First-principles data

InCr(BF4)2 [C2/m]; r2SCAN+U; number of electrons in occupied 5s states per In atom 1.7; band center ε_5s − EF of occupied In states -4.34 eV; number of electrons in occupied 5p states per In atom 0.6; band center ε_5p − EF of occupied In states -4.44 eV; number of electrons in occupied 3d states per Cr atom 4.7; band center ε_3d − EF of occupied Cr states -1.47 eV
K2USnSe4 [P2/m]; r2SCAN+rVV10; number of electrons in occupied 3p states per K atom 6.0; centroid of the occupied K 3p PDOS (E_VBM = 0) -14.17 eV; number of electrons in occupied 6d states per U atom 2.3; number of electrons in occupied 5f states per U atom 2.9; centroid of the occupied U 5f PDOS (E_VBM = 0) -0.79 eV; number of electrons in occupied 5s states per Sn atom 1.9
SrRh6GeSb3 [P-6m2]; r2SCAN meta-GGA; number of electrons in occupied 4d states per Rh atom 8.5; band center ε_4d − EF of occupied Rh states -2.62 eV; number of electrons in occupied 4s states per Ge atom 1.4; band center ε_4s − EF of occupied Ge states -9.62 eV; number of electrons in occupied 4p states per Ge atom 2.7; band center ε_4p − EF of occupied Ge states -4.38 eV
Sr2InO3Br [P4/nmm]; r2SCAN+rVV10; number of electrons in occupied 5s states per In atom 0.6; centroid of the occupied In 5s PDOS (E_VBM = 0) -5.20 eV; number of electrons in occupied 5p states per In atom 0.8; centroid of the occupied In 5p PDOS (E_VBM = 0) -3.06 eV; number of electrons in occupied 2p states per O atom 5.2; centroid of the occupied O 2p PDOS (E_VBM = 0) -1.74 eV
Mg3Ag3Ga2 [P-62m]; r2SCAN meta-GGA; number of electrons in occupied 4d states per Ag atom 9.8; band center ε_4d − EF of occupied Ag states -5.23 eV; number of electrons in occupied 4s states per Ga atom 1.6; band center ε_4s − EF of occupied Ga states -6.44 eV; number of electrons in occupied 4p states per Ga atom 3.2; band center ε_4p − EF of occupied Ga states -2.89 eV
Rb3CeF7 [Cm]; r2SCAN meta-GGA; number of electrons in occupied 4p states per Rb atom 6.0; centroid of the occupied Rb 4p PDOS (E_VBM = 0) -6.66 eV; number of electrons in occupied 5d states per Ce atom 1.2; centroid of the occupied Ce 5d PDOS (E_VBM = 0) -1.72 eV; number of electrons in occupied 4f states per Ce atom 0.8; centroid of the occupied Ce 4f PDOS (E_VBM = 0) -0.78 eV
Rb3Tl4InI8 [R-3m]; r2SCAN+rVV10; number of electrons in occupied 4p states per Rb atom 6.0; centroid of the occupied Rb 4p PDOS (E_VBM = 0) -10.69 eV; number of electrons in occupied 6s states per Tl atom 2.0; centroid of the occupied Tl 6s PDOS (E_VBM = 0) -4.46 eV; number of electrons in occupied 6p states per Tl atom 0.9; number of electrons in occupied 5s states per In atom 1.9
ZrNbFe [Amm2]; r2SCAN meta-GGA; number of electrons in occupied 4d states per Zr atom 3.0; band center ε_4d − EF of occupied Zr states -1.66 eV; number of electrons in occupied 4d states per Nb atom 4.4; band center ε_4d − EF of occupied Nb states -1.91 eV; number of electrons in occupied 3d states per Fe atom 6.7; band center ε_3d − EF of occupied Fe states -2.43 eV
Ti4NiSi [P4/mcc]; r2SCAN meta-GGA; number of electrons in occupied 3d states per Ti atom 2.9; band center ε_3d − EF of occupied Ti states -1.34 eV; number of electrons in occupied 3d states per Ni atom 8.8; band center ε_3d − EF of occupied Ni states -2.63 eV; number of electrons in occupied 3p states per Si atom 3.2; band center ε_3p − EF of occupied Si states -3.41 eV
Y5Sn3S [P63/mcm]; r2SCAN meta-GGA; number of electrons in occupied 3p states per S atom 4.6; band center ε_3p − EF of occupied S states -4.92 eV
NiSeS [P3m1]; r2SCAN+rVV10; number of electrons in occupied 3d states per Ni atom 8.5; band center ε_3d − EF of occupied Ni states -3.05 eV; number of electrons in occupied 4p states per Se atom 4.2; band center ε_4p − EF of occupied Se states -3.94 eV; number of electrons in occupied 3p states per S atom 4.5; band center ε_3p − EF of occupied S states -3.96 eV
Ba2Ag4ZnIn3 [P-4m2]; r2SCAN meta-GGA; number of electrons in occupied 5s states per In atom 1.6; band center ε_5s − EF of occupied In states -5.43 eV; number of electrons in occupied 5p states per In atom 2.7; band center ε_5p − EF of occupied In states -1.98 eV
PdAu2Bi [Pmmn]; r2SCAN meta-GGA; number of electrons in occupied 4d states per Pd atom 9.4; band center ε_4d − EF of occupied Pd states -2.55 eV; number of electrons in occupied 5d states per Au atom 9.7; band center ε_5d − EF of occupied Au states -4.21 eV; number of electrons in occupied 6s states per Bi atom 1.9; band center ε_6s − EF of occupied Bi states -10.80 eV
Rb2AuGaH6 [Cm]; r2SCAN meta-GGA; number of electrons in occupied 4p states per Ga atom 2.2; centroid of the occupied Ga 4p PDOS (E_VBM = 0) -1.62 eV; number of electrons in occupied 1s states per H atom 1.2; centroid of the occupied H 1s PDOS (E_VBM = 0) -2.09 eV
C9H9BN6O3 [P63/m]; r2SCAN+rVV10; number of electrons in occupied 2p states per O atom 5.0; centroid of the occupied O 2p PDOS (E_VBM = 0) -3.98 eV; number of electrons in occupied 2p states per N atom 3.4; centroid of the occupied N 2p PDOS (E_VBM = 0) -5.47 eV
alpha-ZrNCl [Pmmn]; r2SCAN+rVV10; number of electrons in occupied 4d states per Zr atom 2.0; centroid of the occupied Zr 4d PDOS (E_VBM = 0) -3.37 eV; number of electrons in occupied 2p states per N atom 4.1; centroid of the occupied N 2p PDOS (E_VBM = 0) -2.61 eV; number of electrons in occupied 3p states per Cl atom 5.4; centroid of the occupied Cl 3p PDOS (E_VBM = 0) -3.01 eV
Li2Pt3Sb2 [R3m]; r2SCAN meta-GGA; number of electrons in occupied 5d states per Pt atom 9.2; band center ε_5d − EF of occupied Pt states -3.66 eV; number of electrons in occupied 5s states per Sb atom 1.6; band center ε_5s − EF of occupied Sb states -10.39 eV; number of electrons in occupied 5p states per Sb atom 3.5; band center ε_5p − EF of occupied Sb states -4.44 eV
C28H22CuF12N8OP2 [C2]; r2SCAN+rVV10; number of electrons in occupied 2p states per F atom 5.6; centroid of the occupied F 2p PDOS (E_VBM = 0) -5.28 eV
TmRu3B2 [P6/mmm]; r2SCAN meta-GGA; number of electrons in occupied 5d states per Tm atom 1.9; band center ε_5d − EF of occupied Tm states -2.41 eV; number of electrons in occupied 4d states per Ru atom 7.2; band center ε_4d − EF of occupied Ru states -2.69 eV; number of electrons in occupied 2p states per B atom 2.4; band center ε_2p − EF of occupied B states -3.95 eV
Ag3AuTe2 [P-1]; r2SCAN+rVV10; number of electrons in occupied 5p states per Te atom 4.6; band center ε_5p − EF of occupied Te states -2.84 eV
NaLi2Bi3S6 [C2/m]; r2SCAN meta-GGA; number of electrons in occupied 6s states per Bi atom 2.0; centroid of the occupied Bi 6s PDOS (E_VBM = 0) -9.76 eV; number of electrons in occupied 6p states per Bi atom 2.1; number of electrons in occupied 3p states per S atom 4.9; centroid of the occupied S 3p PDOS (E_VBM = 0) -2.08 eV
HgWO3F2 [P21/m]; r2SCAN meta-GGA; number of electrons in occupied 5d states per Hg atom 9.7; centroid of the occupied Hg 5d PDOS (E_VBM = 0) -4.44 eV; number of electrons in occupied 5d states per W atom 3.0; centroid of the occupied W 5d PDOS (E_VBM = 0) -4.14 eV; number of electrons in occupied 2p states per O atom 4.9; centroid of the occupied O 2p PDOS (E_VBM = 0) -2.39 eV
CdRuF6 [R-3]; r2SCAN meta-GGA; number of electrons in occupied 4d states per Cd atom 9.9; centroid of the occupied Cd 4d PDOS (E_VBM = 0) -7.47 eV; number of electrons in occupied 4d states per Ru atom 5.5; centroid of the occupied Ru 4d PDOS (E_VBM = 0) -4.07 eV; number of electrons in occupied 2p states per F atom 5.6; centroid of the occupied F 2p PDOS (E_VBM = 0) -4.92 eV
NaAg2BiO4 [P4/nmm]; r2SCAN meta-GGA; number of electrons in occupied 4d states per Ag atom 9.4; band center ε_4d − EF of occupied Ag states -3.87 eV; number of electrons in occupied 6s states per Bi atom 1.6; band center ε_6s − EF of occupied Bi states -9.05 eV; number of electrons in occupied 6p states per Bi atom 1.6; band center ε_6p − EF of occupied Bi states -3.72 eV